Simulation summary

orthorhombic SrCa₂BiN (space group Pmma); r2SCAN; volume per atom 25.1 A^3/atom